H-covered Si(001)-2×1, with its top three layers of Ge, reaction H* + H* → H2(g) (recombinative desorption; both atoms leave one Ge atom) with both atoms from the first of two neighbouring top atoms that aren't dimerised (GeH-H and GeH-H), lateral cell area of 2.36 nm²
functional: transition-state theory on HSE06-D3(BJ)//r2SCAN+rVV10
remark: r2SCAN+rVV10 missed its lab check on barriers
log10 of the rate constant in s⁻¹ at 400 °C: 1.3
log10 of the rate constant in s⁻¹ at 600 °C: 4.2
log10 of the rate constant in s⁻¹ at 800 °C: 6.0
log10 of the rate constant in s⁻¹ at 1000 °C: 7.2

Al(CH3CH(CH2)CH3)F adsorbed on Al-terminated γ-TiAl(110)
functional: rev-vdW-DF2
Bader net charge Q_ads: -0.62 e
work-function difference between the surface with and without the adsorbate, one adsorbate per 1.37 nm²: -0.05 eV
highest harmonic vibrational frequency of the adsorbate: 3001 cm-1

amorphous Al₂O₃ surface bearing 7.2 OH groups per nm², reaction O-H* + Ru(EtCp)2 → O-Ru(EtCp)* + EtCpH (Ru(EtCp)2 = bis(ethylcyclopentadienyl)ruthenium) at a full inhibitor layer of aniline (bound by aniline + OH* → C6H6N* + H2O; 4.5 per nm²), less one molecule per cell,, slab cell with a surface area of 1.11 nm²
functional: rev-vdW-DF2//r2SCAN+rVV10
remark: not checked against measurements; a surface atom is drawn up, over an unknown barrier; crowded by its periodic images; from a constrained structure, not a true saddle; one patch of a glass that a learned potential made; the slab has a lower form
energy barrier with respect to the adsorbed state: 4.58 eV

H_i in a-In-Zn-O (In:Zn = 1:1), averaged over 9 sites with the hydroxyl O coordinated by 2 In and 1 Zn
functional: HSE06 hybrid DFT
remark: a learned potential made the glass; not checked against measurements
lowest one-hop O–O proton transfer barrier, q = +1: 0.63 eV

Ir(111) with an adlayer of P atoms, lateral cell area: 1.03 nm²
functional: optB88-vdW//rev-vdW-DF2
mean formation energy per adsorbate at 1.0 per nm², against PH₃(g) and H₂(g): -2.28 eV
mean formation energy per adsorbate at 3.9 per nm², against PH₃(g) and H₂(g): -2.21 eV
mean formation energy per adsorbate at 5.8 per nm², against PH₃(g) and H₂(g): -2.06 eV
mean formation energy per adsorbate at 7.8 per nm², against PH₃(g) and H₂(g): -1.87 eV
mean formation energy per adsorbate at 9.7 per nm², against PH₃(g) and H₂(g): -1.61 eV
mean formation energy per adsorbate at 11.6 per nm², against PH₃(g) and H₂(g): -1.30 eV

amorphous TiO2 with 4.1 OH per nm², reaction C4H10O3P* + H2 → BuPO3H2 + H* at a full inhibitor layer of butylphosphonic acid (bound by BuPO3H2 + OH* → PC4H10O3* + H2O; 3.4 per nm²), 1.46 nm² cell, gas at 10 Pa
functional: transition-state theory on HSE06-D3(BJ)//r2SCAN+rVV10
remark: r2SCAN+rVV10 missed its lab check on layers' densities and losses; a lower path may exist; no saddle was found; one patch of a glass that a learned potential made; the loss may only thin the layer
log10 of the net turnover frequency in s⁻¹ at 150 °C, neglecting competing reactions: -29.7
log10 of the net turnover frequency in s⁻¹ at 250 °C, neglecting competing reactions: -22.0
log10 of the net turnover frequency in s⁻¹ at 350 °C, neglecting competing reactions: -16.8
log10 of the net turnover frequency in s⁻¹ at 450 °C, neglecting competing reactions: -13.1

otherwise clean Si(001)-2×1, strained by +3.0% in its plane, reaction PH2* → PH* + H* (decomposition of an adsorbed fragment; the group's H moves to a surface Si atom that is two bonds from its site, and its P atom bonds to a surface Si atom that is two bonds from its site) at the two atoms of one dimer (Si-PH2 and Si-H), 2.51 nm² cell
functional: RPBE//r2SCAN+rVV10
remark: r2SCAN+rVV10 missed its lab check on barriers; a bare dimer is flat rather than buckled in some state; a spin crossing wasn't calculated; a structure isn't fully relaxed; its electronic state is in doubt; on this stretched face a flat dimer may be lower
reverse barrier: 1.21 eV

free-standing (001) slab of monoclinic (P21/c) ZrO₂ with 4 cation layers, 2 H₂O(ads) per side per cell, cell area 27 Å²
functional: PBEsol on r2SCAN+rVV10 geometries
remark: the same calculation in r2SCAN+rVV10 missed its lab check
surface energy σ (mean of both faces, relative to the crystal and free H2O at 0 K): -0.1 J/m^2
mean H₂O uptake energy per molecule, relative to the adsorbate-free film (negative if downhill): -1.388 eV

InGaZnO4 (R3m) with Zr on 6.25% of the In sites (7.7×10²⁰ cm⁻³), crystal with Ga and Zn in separate layers, periodic array of neutral dopants, at the undoped r2SCAN lattice, no spin-orbit coupling
functional: r2SCAN meta-GGA
remark: not checked against measurements
E_F − E_CBM of the pure host at equal electron concentration with a homogeneous compensating background charge: 1.003 eV

heavily doped InGaZnO₄ (R3m) in which 1.4×10²¹ germanium atoms per cm³ replace 11.1% of the gallium atoms, crystalline, Ga and Zn in distinct layers, ordered neutral dopants, lattice constants fixed at pristine r2SCAN values, SOC neglected
functional: HSE06 on r2SCAN geometries
remark: not checked against measurements
ratio of doped to pristine band group velocity at the Fermi level, with supercell folding corrected for: 1.03
spectral weight of the band crossing E_F after unfolding: 98 %
relative Ge weight in the band's Fermi-surface states: 3.9 %
contribution of the replaced host atom to the band at the Fermi surface before doping: 1.8 %

interstitial hydrogen in amorphous indium gallium zinc oxide (In:Ga:Zn = 10:1:1), q = +1, hydroxyl site: O coordinated by In (2.16 Å), In (2.33 Å), In (2.59 Å), next O 1.73 Å away from H
functional: r2SCAN meta-GGA
remark: a learned potential made the glass; this method's wavenumbers just missed their lab check
harmonic vibrational frequency of the O-H stretch: 3133 cm-1
O–H distance: 0.996 angstrom
H Bader charge: 0.61 e

perovskite (SrTiO₃)_8 cell with Al occupying 1 and Nb occupying 1 of the Ti positions, Pm-symmetry configuration, lowest in energy of those found, stress σ = 0, pseudocubic directions with c ≥ b ≥ a
functional: DFT-LDA
remark: not checked against measurements
a: 3.843 angstrom
length of lattice vector b: 3.843 angstrom
lattice constant c: 3.874 angstrom
V/Z: 57.22 Å3
mean interoctahedral B–X–B bond angle: 171.6 degrees